Calculated properties

At the r²SCAN+rVV10 level, Cs2PaSe3 (space group C2/m) shows an absolute local spin moment on Pa including SOC of 0.91 μ_B.